First-principles data

formula; space group; functional; result
Cs11RbO3; Pmn21; r²SCAN+rVV10; formation energy -0.74 eV atom⁻¹
SrIrIn2Ga2; Pmma; r²SCAN; "closest Ir–Ga contact distance 2.39 angstrom; closest Ir–In contact distance 2.83 angstrom; closest Sr–Ga contact distance 3.19 angstrom"
AgCrTiS4; P2/m; r²SCAN shifted to the HSE06 gap; "n_∞ 3.46; high-frequency dielectric constant 12.0; n(589 nm) 3.57; optical birefringence (λ → ∞) 0.374; birefringence at 589 nm 1.085; E_onset (direct absorption, α = 1/μm) 1.01 eV"
Sc2ZnN; Cmcm; r²SCAN; "small-sphere absorption in water over the 400–700 nm range 21 μm²/μm³; small-sphere absorption in water over the 700–1350 nm range 6.5 μm²/μm³"
NaCdAuTe2; Pccm; r²SCAN+rVV10; "effective mass of holes in the b direction 0.74 m_e; hole mass parallel to the c-axis 0.97 m_e; hole effective mass along the a axis 1.1 m_e"
La3Ag4Ga2; C2/m; r²SCAN; "average Bader volume of La 23.5 Å3; average Bader volume of Ag 25.4 Å3; average Bader volume of Ga 23.4 Å3"
SnAs2O7; P21/c; r²SCAN; "4p orbital population per As atom (occupied states) 1.2; occupied As 4p band centre relative to the VBM -4.50 eV; 2p orbital population per O atom (occupied states) 5.0; occupied O 2p band centre relative to the VBM -2.05 eV"
YSc2Sb; Cmcm; r²SCAN+rVV10; bulk elastic modulus 67 GPa